* BaV2(P2O7)2 (P-1), at 600 K: r2SCAN+U phonon thermal conductivity (κph) 1.9 W/m-K, lattice thermal conductivity κl in the absence of isotopic disorder 1.9 W/m-K, lattice thermal conductivity κL for 100 nm grains 1.7 W/m-K, thermal diffusivity of the lattice 0.73 mm²/s, heat capacity at constant volume (Cv) 2.61 MJ/(m³ K), heat-capacity-weighted anharmonic phonon linewidth as a percentage of frequency 3.4
* ZnEuAsF (No. 129), T/K = 300: DFT-r2SCAN lattice thermal conductivity κL in the a direction 4.5 W/m-K, b-direction phonon thermal conductivity kph 4.5 W/m-K, lattice thermal conductivity along [001] 3.1 W/m-K